crystal & space group & case & method & remark & result \\
\hline
β-Si3N4 & P63/m & C on N's site next to interstitial O, charge +2, spin 1/2, on the N site with 3 Si at a mean 1.73 Å, about C1 symmetry, nucleus: Si with 4 N at 1.70 to 1.92 Å, 2.75 Å from the atom with the most spin & HSE06 & - & integrated spin magnetization in the atom's Voronoi volume 0.024 electrons; local s-channel spin population (PAW-sphere projection) 0.006 electrons; site-projected net spin of p character (PAW sphere) 0.009 electrons; d-orbital spin population in the atom's PAW sphere 0.004 electrons \\
rock-salt LuS & Fm3̄m & Fuchs–Sondheimer p = 0, no grain-boundary scattering, averaged over orientations & r2SCAN + a Boltzmann size-effect model & not checked against measurements; its bulk resistivity comes from a calculation that missed its lab check; the phonons aren't converged & resistivity of a 5 nm wide square wire at 295 K 44.2 μΩ-cm; resistivity of a 10 nm wide square wire at 295 K 34.6 μΩ-cm; resistivity of a 20 nm wide square wire at 295 K 30.2 μΩ-cm; resistivity of a 50 nm wide square wire at 295 K 27.7 μΩ-cm \\
a free-standing (-111) film of 2 cation layers cut from monoclinic (P21/c) ZrO2 & - & bare & r2SCAN+rVV10 & not checked against measurements & surface formation energy (mean of both faces) 1.32 J/m²; energy measured from that of the bulk P21/c monoclinic structure 914.5 meV per cation; magnitude of the vacuum-level step across the film 0.00 eV \\
gas-phase ion-pair formation e⁻ + Ga(iPr)3 → Ga(iPr)2⁺ + iPr⁻ + e⁻ & - & - & B2GP-PLYP-D3(BJ)//ωB97X-D3(BJ) & not checked against measurements & thermochemical threshold at 0 K 8.71 eV \\
Co/Si-terminated CoSi(100) with adsorbed SiH₂F₂ & - & - & rev-vdW-DF2 & some starts fell apart, so it may be short-lived & ΔZPE_ads 0 eV; net QTAIM charge on the adsorbate -0.11 e; ΔWF on adsorption, 1.17 nm² per adsorbate 0.63 eV; largest harmonic frequency of the adsorbed species 2068 cm^-1 \\
GaMe3 adsorbed on amorphous InGaZnO4 with 6.9 OH per nm² & - & molecularly adsorbed at 0.86 per nm² & r2SCAN+rVV10 & one small patch, and a learned potential made the glass; the surface is metastable, as it has a lower form; at best metastable, as a reacted form is lower in r2SCAN+rVV10 & slab deformation energy 0.17 eV; ΔE_def of the adsorbate 0.22 eV; adsorbate-surface interaction energy E_int at the adsorbed geometry -1.70 eV; nonlocal correlation contribution to the adsorption energy (dispersion) -0.30 eV \\
HfGa & Pbcm & r2SCAN-relaxed structure, c < b < a & HSE06 + Boltzmann transport with a constant mean free path & the same calculation in r2SCAN missed its lab check; so anisotropic that a polycrystal's value can lie far from the mean & low-field ordinary Hall constant at 295 K for a field applied along the a direction (positive if hole-like) -4.62 ×10⁻¹⁰ m³/C; weak-field ordinary Hall coefficient at 295 K with the magnetic field along the b axis 4.73 ×10⁻¹⁰ m³/C; initial slope dρ_H/dB of the ordinary Hall resistivity at 295 K for B ∥ c (negative if electron-like) -11.0 ×10⁻¹⁰ m³/C; direction-averaged initial slope dρ_H/dB of the ordinary Hall resistivity at 295 K (negative if electron-like) -3.62 ×10⁻¹⁰ m³/C \\
gaseous LuI & - & name: lutetium monoiodide & ωB97M-V//ωB97X-D3(BJ) & not checked against measurements; includes a large, rough spin-orbit shift; more diffuse functions might bind the anion more; probably a little low, as the bonds to iodine come out too short & vertical detachment energy of the anion 0.27 eV \\
tetragonal (P42/nmc) ZrO2 with Y on 6.25% of the cation sites and compensating vacancies on 1.56% of the O sites & - & clamped to the polar phase's (001) plane at -1% biaxial strain, in its own lowest orientation, one quasi-random Zr30Y2O63 cell & HSE06 on r2SCAN+rVV10 geometries & the same calculation in r2SCAN+rVV10 missed its lab check & total energy relative to the ferroelectric orthorhombic (Pca2_1) film 5.1 meV per formula unit \\
WCl₅ on an initially clean (010) face of NiSi, orthorhombic Pnma cell, shortest axis b & - & molecularly adsorbed at 0.89 per nm² & r2SCAN+rVV10 & the thin slab distorts; the surface is metastable, as it has a lower form; at best metastable, as a reacted form is lower in r2SCAN+rVV10 & shortest W_ads–Ni_surf bond distance 3.08 angstrom; shortest W_ads–Si_surf bond distance 2.53 angstrom; shortest Cl_ads–Ni_surf bond distance 2.26 angstrom; shortest Cl_ads–Si_surf bond distance 2.22 angstrom; largest change in W–Cl bond distance upon adsorption 0.388 angstrom \\
the reaction C2H5* → CH3CH* + H* on Si-terminated C49-TiSi2(021) (axes a < c < b) & - & - & optB88-vdW//rev-vdW-DF2 & not checked against measurements & reaction energy relative to isolated adsorbed species, without coadsorbate interactions 0.47 eV \\
amorphous multicomponent oxide with In, Ga and Zn cations in a mole ratio of 1:3:2 & - & O atom (bonded to 1 In and 2 Ga; 2.97 Å from the defect) at an O vacancy holding one H (charge +1; as H on metal; the missing O was bonded to 1 In, 1 Ga and 2 Zn; nearest metals Ga at 1.7 Å, Zn at 2.1 Å, Zn at 2.3 Å, In at 2.8 Å and Ga at 3.5 Å) & LAK on r2SCAN geometries & such values missed their lab check; a learned potential made the glass & ¹⁷O NMR quadrupolar coupling parameter C_Q 5.15 MHz \\
amorphous Cu₅₀Ta₅₀ with one added Ta atom & - & initially placed in the largest voids and relaxed, averaged over sites & PBEsol on r2SCAN geometries & the same calculation in r2SCAN missed its lab check; a learned potential made the glass; other atoms move most in some hops; single hops understate the barrier to diffusion & migration barrier of the lowest-energy single hop, relative to its starting site 1.36 eV \\
diamond cubic Si & - & Ga_Si–Pt_Si pair, M_tot = 1 μ_B at q = 0, M_tot = 0 μ_B at q = -1 & HSE06 & the spin is unsure; such energies were too low in their lab check & vertical emission energy for radiative capture of an electron by the defect in charge state 0 0.21 eV; vertical excitation energy from the defect level to the CBM, initial charge state -1 0.57 eV; vertical emission energy for radiative hole capture at charge state -1 0.57 eV; vertical valence-band-to-defect transition energy, initial charge 0 0.93 eV \\
Co(CH3C(O)CHC(CH2)O)(acac) adsorbed on Al/Co-terminated CoAl(110) & - & acac: acetylacetonate & rev-vdW-DF2 & the program warned about an electronic state & d_max(Co-O) within the adsorbate 1.94 angstrom; d_max(C-O) within the adsorbate 1.41 angstrom \\
amorphous ternary oxide containing gallium and zinc in a mole ratio of 1 to 5 & - & O atom (neighbours Ga at 1.83 Å (which has 4 O), Zn at 1.91 Å (2 O), Zn at 1.95 Å (4 O); 3.79 Å from the defect) at an O vacancy holding one H (charge 0; as H on metal; the missing O was bonded to 4 Zn; nearest metals Zn at 1.7 Å, Zn at 2.1 Å, Zn at 2.2 Å, Zn at 2.7 Å and Ga at 3.2 Å) & HSE06 on r2SCAN geometries & a learned potential made the glass; it may ionize in a larger cell; this form is never the stable one in HSE06 & l = 0 component of the spin population in the atom's PAW augmentation sphere 0.008 electrons; spin-up minus spin-down p occupancy of the atom's PAW sphere 0.026 electrons \\
gas-phase dissociation InMe(acac) → In(acac) + CH3 & - & acac: acetylacetonato & PBE0-D3(BJ)//ωB97X-D3(BJ) & not checked against measurements & ΔE_diss(0 K) 0.74 eV \\
gas-phase silylation Ta((CH3)3CN)(N(CH3)2)3 + SiH4 → Ta((CH3)3CN)(N(CH3)2)2(SiH3) + HN(CH3)2 & - & - & ωB97X-D3(BJ) & - & reacting Ta-N bond length in reactant 1 2.00 angstrom; MBO(Ta–N) for the reacting bond in the first reactant 1.06; Hirshfeld charge q_Ta in reactant 1 0.67 e; length of the hydrogen–silicon bond that reacts in the second reactant 1.48 angstrom; H–Si Mayer bond order in the second reactant (reacting bond) 0.96 \\
amorphous multicomponent oxide with In, Ga and Zn cations in a mole ratio of 10:1:1 & - & Ga atom (bonded to 5 O; 3.50 Å from the defect) at interstitial H (charge +1; as a hydroxyl; nearest metals In at 2.5 Å, In at 2.6 Å, In at 2.7 Å, In at 2.9 Å and In at 3.1 Å) & r2SCAN & such values missed their lab check; a learned potential made the glass; includes a lasting rearrangement of the glass & NQCC C_Q for Ga-71 7.2 MHz; quadrupolar asymmetry 0.07 \\
gas-phase dissociative electron attachment e⁻ + SiH3(NHtBu) → SiH2(NHtBu)⁻ + H & - & - & ωB97M-V//ωB97X-D3(BJ) & not checked against measurements & thermochemical threshold at 0 K 2.68 eV \\
the gas-phase dissociative ionization e⁻ + SOCl2 → SOCl + Cl⁺ + 2 e⁻ & - & - & B2GP-PLYP-D3(BJ)//ωB97X-D3(BJ) & not checked against measurements & thermochemical threshold at 0 K 14.98 eV \\
F dopant at the O site of amorphous In-Ga-O with cation ratio In:Ga = 1:2 & - & mean value over the sites & HISS & a learned potential made the glass; not checked against measurements & ΔE for filling V_O with ½F₂ (q = 0 → +1, EF = E_CBM, negative if favorable) -4.23 eV; ΔE for filling V_O with ½F₂ (q = +2 → +1, EF = E_CBM, negative if favorable) -5.28 eV \\
aqueous In(OH)F(H₂O)-OIn(OH)₂(H₂O) + HF + H₃O⁺ reaction (In–O cleavage, In₂O₃ cluster model) & - & 3 additional explicit water molecules, 1 M preassociated etchant, incoming ligand binds to the metal first & LC-ωPBE-D3(BJ)/SMD//B3LYP-D4 & this method missed its lab check; includes the metal's uptake of water; the metal may hold too few waters; forms with a further bridge, which can be much lower, were left out & Gibbs free energy of the reactant complex relative to the separated reactants at 25 °C -100.1 kJ mol⁻¹; ΔG of TS1 for In-F bond formation at 25 °C with respect to the separate reactants -84.5 kJ mol⁻¹; relative Gibbs energy ΔG of the intermediate (bond uncleaved, incoming non-water group bound to the metal, 25 °C, separated reactants as zero) -126.3 kJ mol⁻¹; ΔG of TS2 vs. separated reactants (In–O cleavage, 25 °C) -81.3 kJ mol⁻¹; Gibbs free energy change from the separated reactants to the product complex at 25 °C -91.6 kJ mol⁻¹ \\
the aqueous cleavage of the Si-Si bond of Si(OH)-Si under the dimer of a nine-atom cage cut from Si(100) and capped with H (a cluster model of silicon) by water & - & 3 further explicit waters, in pure water, direct path with no adduct & ωB97M-V/SMD//B3LYP-D4 & this method missed its lab check & Gibbs free energy of the reactant complex relative to the separated reactants at 25 °C 13.8 kJ mol⁻¹; ΔG(TS1) vs. separated reactants (Si-O forms, Si-Si breaks, H transfer, 25 °C) 90.7 kJ mol⁻¹; relative free energy of the post-cleavage intermediate carrying a new group on its center (25 °C, sum of isolated reactants set to zero) 82.5 kJ mol⁻¹; TS2 free energy vs. free reactants (2 H transfers, 25 °C) 85.1 kJ mol⁻¹; Gibbs free energy change from the separated reactants to the product complex at 25 °C -76.9 kJ mol⁻¹ \\